Simulation summary

Formula	Symmetry	System	Functional	Result
zinc blende ZnSe	F4̄3m	Li-vacancy pair (Li_{Zn}–V_{Se}), charge +1, atom: Li with 3 Se at 2.42 Å, part of the defect	DFT (r2SCAN)	Bader charge of Li (ground state) 0.85 e
beta-Ga2O3	C2/m	Ca on Ga's site next to interstitial Li, charge 0, on the Ga site with 6 O at 1.94 to 2.07 Å, atom: Li with 3 O at 1.74 to 1.80 Å and 3 Ga at 2.36 to 2.51 Å, part of the defect	DFT (r2SCAN)	Bader charge of Li (ground state) 0.82 e
NbSi₂	P6₂22	Li diffusing by the vacancy mechanism, on Si's site, paired with a vacancy of Si	DFT (r2SCAN)	Bader charge of Li (in the lowest state) 0.83 e; magnetic moment of Li (in the lowest state) 0 μB; relaxation volume (in the lowest state) 1.1 Å³; shortest Li-Si distance (in the lowest state) 2.65 Å; shortest Li-Nb distance (in the lowest state) 2.66 Å
RuSi	Pm-3m	Li on Ru's site	DFT (r2SCAN)	Bader charge of Li 0.83 e; magnetic moment of Li 0 μB; relaxation volume -1.0 Å³; shortest Li-Si distance 2.50 Å; shortest Li-Ru distance 2.90 Å
Ta2C	P-3m1	Li migration by the interstitial mechanism	DFT (r2SCAN)	Bader charge of Li (in the lowest state) 0.74 e; magnetic moment of Li (in the lowest state) 0 μB; relaxation volume (in the lowest state) 9.0 Å³; shortest Li-Ta distance (in the lowest state) 2.29 Å; shortest Li-C distance (in the lowest state) 2.43 Å